First-principles data

Pt3Te2 (platinum telluride) [R32, #155], (10-11)-oriented surface, 14.1 Å film by DFT (r2SCAN) => electronic DOS in a window of about ±0.2 eV centered on the Fermi energy 0.389 states/eV per atom
ScFeC2 (scandium iron carbide) [P4/nmm, #129], (100)-oriented surface, 9.9 Å film by SevenNet-0 (machine-learned potential) => surface energy 1.75 J/m^2
Sc2CoSnO6 [R3], neutral Sc-on-Co antisite, 40-atom cell by r²SCAN+rVV10 => total spin magnetic moment of the cell 8 μ_B, maximum site-projected spin moment 2.412 μ_B
MgTiO3 (magnesium titanium oxide) [P-1, #2], (100)-oriented surface, 10.0 Å film by DFT (r2SCAN) => electron affinity 1.82 eV
Pt2BiTe3 (platinum bismuth telluride) [P-3m1, #164], point defect Sb_Bi, 1 in 6 by HISS => electronic DOS in a window of about ±0.4 eV centered on the Fermi energy 0.278 states/eV per atom
Hf4CuZn3 intermetallic [P4/mmm, #123] by DFT-PBEsol => electronic DOS in a window of about ±0.4 eV centered on the Fermi energy 0.727 states/eV per atom
Co2Ni3 intermetallic [C2/m, #12] by DFT (r2SCAN) => net magnetic moment μ 1.18 μB per atom
TaPt2Se3Te3(010) slab [Cm, #8], 5.8 Å film by SOGGA => work function Φ 4.86 eV
ordered Mg0.5Zn0.5Ge0.5Si0.5As2 [I-4, #82] by MS1 => heat of formation -0.25 eV atom⁻¹
SnSi13 [Imm2], Ga substituting for Si (site 1 of 7), 1 in 26 by DFT (r2SCAN) => lattice parameter along the a axis 3.887 Å, cell length b 27.42 Å, cell length c 5.549 Å, ⟨dNN⟩ (dopant site, 4-fold coordination) 2.406 Å, per-atom volume change ΔV/V0 0.444 %
FeCN2(11-20) slab [P6_3/mmc, #194], 7.6 Å film by hybrid DFT (HSE06) (remark: not the ground state) => net magnetic moment μ 1.00 μB per atom
ordered YIr2Ge0.5Si1.5 [P-4m2, #115] by r²SCAN-L => electronic DOS in a window of about ±0.4 eV centered on the Fermi energy 0.459 states/eV per atom
YPt2Zn intermetallic [P4/mmm, #123], point defect V_Y^×, 32-atom cell, from the pure elements by PET-MAD-S 1.6 (machine-learned potential) => formation enthalpy 3.36 eV
ZrRuSi (zirconium ruthenium silicide) [Cc, #9], point defect V_Zr^× (9-fold site), 36-atom cell by optB88-vdW => electronic DOS in a window of about ±0.4 eV centered on the Fermi energy 0.437 states/eV per atom
Ta2O5 (tantalum oxide) [Cmmm, #65], point defect Ce_Ta, 1 in 12 by optB88-vdW (remark: doubtful: it includes the strain energy of another functional's geometry) => substitution energy 1.80 eV
BaPd6Sb4 (barium palladium antimonide) [P-6m2, #187], point defect Cd_Sb (9-fold site), 1 in 12 by DFT (LDA) (remark: doubtful: it includes the strain energy of another functional's geometry) => substitution energy 0.73 eV
Nb2Pt [C2/m] by DFT (r2SCAN) => atomic volume 16.9 Å³ per atom
CaNi2In2 [C2/m] by DFT-PBEsol => bulk modulus 73 GPa
Nb2PtSi2 (niobium platinum silicide) [P4/mbm, #127], point defect Si_Pt^×, 30-atom cell by DFT (r2SCAN) => average outward relaxation of the first-neighbor shell around the defect 0.017 Å, largest displacement of a host atom 0.093 Å
ordered Sn0.6Si0.4 [Imma, #74] by PET-OMAD-S (machine-learned potential) => bulk modulus 54 GPa
half-Heusler ZrPdGe [F-43m] by GW (G0W0 from PBE) => calculated largest energy gap near the Fermi level 0.924 eV, calculated gap between the highest occupied and lowest unoccupied levels 0.924 eV
NbIrNi4 intermetallic [F-43m, #216], point defect V_Ni^×, 24-atom cell by rVV10 => electronic DOS in a window of about ±0.4 eV centered on the Fermi energy 1.188 states/eV per atom, spin polarisation of the electronic states near the Fermi level -6.98 %, maximum site-projected spin moment 0.174 μ_B
W2IrPt intermetallic [P4/mmm, #123], (110)-oriented surface, 7.7 Å film by HSE12s => calculated bandgap 0.00 eV
Cs2HgSnTe4 [I-42m] by HISS => calculated bandgap 1.73 eV